DFT results

r²SCAN+rVV10 predicts that the reaction Hf(NEtMe)4 → Hf(NEtMe)3* + NEtMe* (Hf(NEtMe)4 = tetrakis(ethylmethylamido)hafnium) at a full inhibitor layer of acetylacetone (enol) (bound by Hacac → C5H7O2* + ½ H2; 2.5 per nm²) on bare Ru(0001) surface (lateral cell area: 1.57 nm²) (remark: the inhibitors move aside, over an unknown barrier) has a Bader charge on the reacting Ru atom in the transition state of 0.16 e, a Bader charge on the reacting Hf atom in the transition state of 2.48 e and a Bader charge on the reacting N atom in the transition state of -1.11 e.